formula & system & method & remark & initial-state O 1s binding energy relative to the average for oxygen in the defect-free film [eV] & O 1s binding energy shift in the initial-state approximation, relative to the same atom without the defect [eV] \\
\hline
non-crystalline InGaZnO4 & O atom (bonded to 1 In and 2 Zn; 3.43 Å from the defect) at interstitial H (charge +1; as a hydroxyl; nearest metals In at 2.5 Å, Ga at 2.5 Å, Zn at 2.5 Å, In at 2.5 Å and In at 3.0 Å) & DFT-r2SCAN & not checked against measurements; a learned potential made the glass; without the cell's charged background, about 0.2 eV higher per unit of positive charge; with the core hole its sign may differ & -0.52 & 0.04 \\
a-InGaZnO (In:Ga:Zn = 1:2:1) & O atom (bonded to 1 In, 1 Ga and 1 Zn; 2.88 Å from the defect) at an O vacancy holding two H (charge +2; as one H on metal and a hydroxyl; the missing O was bonded to 1 In, 2 Ga and 1 Zn; nearest metals Ga at 1.7 Å, Ga at 2.2 Å, In at 2.4 Å, Zn at 2.5 Å and Zn at 3.6 Å) & DFT-r2SCAN & not checked against measurements; a learned potential made the glass; without the cell's charged background, about 0.2 eV higher per unit of positive charge; with the core hole its sign may differ & -0.56 & -0.11 \\
amorphous In-Ga-Zn oxide (In:Ga:Zn = 2:1:2) & O atom (bonded to 2 In and 1 Zn; 3.31 Å from the defect) at interstitial H (charge -1; as a hydroxyl; nearest metals In at 2.6 Å, Zn at 2.7 Å, In at 2.7 Å, In at 2.7 Å and In at 2.8 Å) & DFT-r2SCAN & not checked against measurements; a learned potential made the glass; it may ionize in a larger cell; metals trap two of the electrons, and in HSE06 such forms are almost never as stable as charge +1; includes a lasting rearrangement of the glass; without the cell's charged background, about 0.2 eV higher per unit of positive charge; with the core hole its sign may differ & -0.23 & 0.00 \\
a-InGaZnO (In:Ga:Zn = 4:2:3) & O atom (bonded to 2 In and 2 Ga; 2.85 Å from the defect) at an O vacancy holding one H (charge -1; as H on metal; the missing O was bonded to 3 In and 1 Zn; nearest metals In at 2.2 Å, In at 2.2 Å, Zn at 2.3 Å, In at 2.3 Å and Ga at 3.2 Å) & DFT-r2SCAN & not checked against measurements; a learned potential made the glass; it may ionize in a larger cell; metals trap two of the electrons, and in HSE06 such forms are almost never as stable as charge +1; without the cell's charged background, about 0.2 eV higher per unit of positive charge; with the core hole its sign may differ & -0.20 & -0.04 \\